Calculated properties

[r2SCAN] CoW2Ta3 (space group Cmmm, no. 65) (remark: doubtful: it includes the strain energy of another functional's geometry): formation energy = -0.08 eV/atom
[r²SCAN+D3(BJ)] ZrTaNbMoS8 (space group Cm): density of states within about 0.4 eV of the Fermi level = 0.494 states/eV per atom
[r²SCAN+D3(BJ)] C16H4Cl4N4 (space group P-1, no. 2), (001) plane strained biaxially by +1%, remaining dimensions unchanged: mean distance to the nearest neighbour = 1.319 Å, shortest distance from N to its first shell of neighbours = 1.293 Å, longest distance from N to its first shell of neighbours = 1.383 Å
[PBEsol] Al10Ni2NbTaTi2 (space group I4/mmm, no. 139): bulk modulus = 131 GPa